DFT results

1. Sc₅Re₂O₁₂ (scandium rhenium oxide) [C2/m, #12]: DFT (r2SCAN) maximum on-site magnetic moment 0.22 μB, magnetic polarization J 0.00 T, min(E_non-FM) − EFM -3 meV per magnetic atom
2. Zn₁₂TiS₁₃ (zinc titanium sulfide) [R3, #146]: hybrid DFT (HSE06) (remark: the magnetic order is undecided) maximum on-site magnetic moment 1.45 μB, magnetic polarization J 0.04 T, min(E_non-FM) − EFM 0.0 meV per magnetic atom
3. Au₈RuSb₇F₄₈ [P1̄, #2]: r2SCAN+rVV10 (remark: the magnetic order is undecided) maximum on-site magnetic moment 1.50 μB, magnetic polarization J 0.04 T, min(E_non-FM) − EFM 0.0 meV per magnetic atom
4. MnReO₅ (manganese rhenium oxide) [C2/c, #15]: DFT (r2SCAN) maximum on-site magnetic moment 2.93 μB, magnetic polarization J 0.00 T, min(E_non-FM) − EFM -60 meV per magnetic atom
5. Ba6IrO8 [Fm-3m]: DFT (r2SCAN) maximum on-site magnetic moment 0.51 μB, magnetic polarization J 0.00 T, min(E_non-FM) − EFM -8 meV per magnetic atom
6. V3Ge2Si4 [C222]: DFT (r2SCAN) (remark: the magnetic order is undecided) maximum on-site magnetic moment 0.24 μB, magnetic polarization J 0.07 T, modulus of the electron spin polarization P(EF) 15 %, min(E_non-FM) − EFM 1 meV per magnetic atom
7. Mg₃VO₄ (magnesium vanadium oxide) [Pm3̄m, #221]: r2SCAN+U maximum on-site magnetic moment 2.19 μB, magnetic polarization J 0.00 T, min(E_non-FM) − EFM -106.8 meV per magnetic atom
8. intermetallic Hf₅Au₂Zn [P4/nmm, #129]: DFT (r2SCAN) (remark: the magnetic order is undecided) maximum on-site magnetic moment 0.32 μB, magnetic polarization J 0.04 T, modulus of the electron spin polarization P(EF) 5 %, min(E_non-FM) − EFM -2 meV per magnetic atom